Task: estimate the r²SCAN result for (V_O + F) near the interface of GaN(0001) with overlying Al2SiO5 (0.8 Å into the amorphous Al2SiO5 from interface 1, the Ga face, (0001), of GaN against Al2SiO5) (remark: one site in one model; not checked against measurements).
Answer: energy gained by binding F, relative to interstitial F 2.7 Å into a-Al2SiO5, for E_F at the GaN conduction-band edge 1.20 eV